We ran optB88-vdW//rev-vdW-DF2 on the reaction Rh(CH2CHCHCH2)(Cp)* + O* → Rh(CH2CHCHCH2)* + cyclo[CH(O)CHCHCHCH]* on Rh(211) precovered with 7.9 O per nm² (1.78 nm² cell) (remark: the same calculation in rev-vdW-DF2 missed its lab check on clean surfaces' barriers; the layer rearranges into a higher form than its reference, and a lower one may exist; the surface itself rearranges; only an estimate, as no saddle converged) and found that its activation energy relative to the separately adsorbed reactants is 3.93 eV. When AlH(CH3)2* + CuI* → AlH(CH3)2I* + Cu* on Al/Cu-terminated θ-CuAl2(101) is calculated with optB88-vdW//rev-vdW-DF2 (remark: the same calculation in rev-vdW-DF2 missed its lab check), the activation energy relative to the separately adsorbed reactants is 0.52 eV.